First-principles data

Experiment gives BaAl2O4 (P63) a band gap of 5.8 eV (approximate). r²SCAN gives BaAl2O4 (space group P212121) a theoretical energy gap of 4.69 eV. HSE06 gives alpha-Ga4GeO8 an E_f of -1.90 eV atom⁻¹. r²SCAN predicts that cubic BaFeO3 (space group Pm-3m) has a Wulff shape elongation of 1, a flatness of the minimum-surface-energy crystal shape of 1, an area fraction of the dominant facet family in the Wulff shape of 99 %, an area-averaged γ of the equilibrium crystal shape (ECS) of 0.656 J/m2, a formation energy E_f of 5 nm NPs of -2.132 eV atom⁻¹ and a sphericity of the equilibrium crystal shape of 0.95. r²SCAN gives the (001) surface plane of ZrNbSb (space group Pnma) a surface energy per unit area of 1.68 J/m2. r²SCAN+rVV10 predicts that the (0001) surface plane of Nb2NiSe4 (space group P-3m1) has a vacuum work function of 5.55 eV. r²SCAN predicts that Ba4ZrTi3O12 (space group I4mm) has a ρ of 6.06 g/cc, a decomposition energy (negative if stable) of 7 meV atom⁻¹ and a cohesive energy of the solid of 6.55 eV atom⁻¹. r²SCAN, from the Fermi surface gives Zr4TaAl3 (space group I4/mcm) a ⟨ωp⟩ of 1.65 eV. r²SCAN+rVV10 predicts that the (10-12) surface of Ca2GdO3 (space group P-3m1) has a vacuum work function of 3.21 eV.